DFT results

transition-state theory on rev-vdW-DF2//r2SCAN+rVV10 (no better than guessing on published processes) predicts that the initial uptake of MoF6 with no inhibitor on bare C54-TiSi2(001) versus amorphous Si3N4 with 4.3 NH2 and 4.3 NH per nm² (P_prec = 10 Pa) (remark: this method missed its lab check on sticking probabilities; first steps on ideal surfaces, not a film's selectivity; one patch of a glass that a learned potential made; the slab has a lower form; this approach missed its lab check on selectivity; uptake on TiSi2(001) may be too high) has a log₁₀ of the uptake selectivity ratio, TiSi2(001) over Si3N4, at 250 °C of 2.2, a log₁₀ of the uptake selectivity ratio, TiSi2(001) over Si3N4, at 400 °C of 2.9 and a log₁₀ of the uptake selectivity ratio, TiSi2(001) over Si3N4, at 550 °C of 3.3.